Calculated properties

compound; symmetry; case; method; remark; energy stored in the relaxed damage [eV]
SiC; P63mc; recoiling C atom, 4H polytype, on one of the polytype's inequivalent sites, bonded to 4 Si, 192-atom cell at 0 K, kicked along [0.59 -1 0.41 -0.04], 34° from pointing at a bonded neighbour, on a line that passes 0.4 Å from the C atom 3.0 Å ahead, one trajectory after a recoil of 29.7 eV; RPBE on r²SCAN geometries; not checked against measurements; 11.08
SiGe; F-43m; Si primary knock-on atom (PKA), bonded to 4 Ge, 144-atom cell at 0 K, kicked along [-1 -0.72 0.65], 11° from pointing at a bonded neighbour, on a line that passes 0.5 Å from the Ge atom 2.4 Å ahead, one trajectory after a recoil of 20.6 eV; PBEsol on r²SCAN geometries; not checked against measurements; 5.42